Computed values

WCoCaBaO$_6$ (F$\bar{4}$3m, no. 216) / r²SCAN / density of states within about 0.4 eV of the Fermi level 0.317 states/eV per atom / spin polarisation near the Fermi level -99.88 % / largest spin moment on one atom 2.705 μB
V$_2$CaO$_6$ (C2/m, no. 12), Ir$_{V}$, substituted fraction x = 1/6 / HSE (remark: doubtful) / computed widest gap near the Fermi level 2.091 eV
La2ScGe2 (P4/mbm), (100) surface, 14.9 Å film / BEEF-vdW / density of states within about 0.2 eV of the Fermi level 0.924 states/eV per atom
Al$_2$In$_5$P$_4$Sb$_3$ (Cm, no. 8), neutral Vac$_{In}$ (site 1 of 5), simulation box of 42 atoms / LDA / computed gap between filled and empty levels 0.000 eV
TlCrVI6 (P312), (11-20) surface, 10.6 Å film / HISS / ionization energy 6.3 eV
ordered Cs$_{0.5}$Rb$_{0.5}$InO (Cm, no. 8) / HSE / volume 27 Å³ per atom
(10$\bar{1}$0)-oriented TiHfGe surface (P$\bar{6}$2m, no. 189), 12.1 Å thick film / HSE / computed band gap 0.0 eV
HgNaCsTe$_2$ (C2/m, no. 12), neutral Vac$_{Hg}$, 30 atoms per supercell, pure elements as reference / GGA-PBEsol (remark: doubtful: the cell, or its vacuum, may be too small for this result) / formation energy 1.7 eV
InSnSb (P3m1), (11-20) surface, 6.4 Å film / LDA / work function 4.2 eV
Ru3CuAl6 (Amm2) / GGA-PBEsol / volume 14 Å³ per atom
YPt2Ge2 (Cmme), As substituting for Ge (4-fold site), 1 in 12 / GGA-PBEsol / substitution energy 0.3 eV
Ta2AuAl (P4/mmm), (110) surface, 6.0 Å film / r2SCAN+rVV10 (remark: doubtful: it includes the strain energy of another functional's geometry) / surface energy 2.5 J/m²
(1 0 1)-oriented CuTa surface (P4/nmm, no. 129), 10.4 Å thick film / r²SCAN / computed band gap 0.0 eV
(11$\bar{2}$0)-oriented BeLiAs surface (P6$_3$mc, no. 186), 5.8 Å thick film / GGA-PBEsol / ionization energy 4.5 eV
Ca$_6$S$_5$ (C2/m, no. 12), neutral Vac$_{S}$ (site 2 of 3), simulation box of 33 atoms / PBEsol+D3(BJ) / computed widest gap near the Fermi level 1.609 eV / computed gap between filled and empty levels 0.038 eV
HgZnCd$_4$S$_3$Te$_3$ (Cm, no. 8) / Stillinger-Weber (force field) / bulk modulus 53 GPa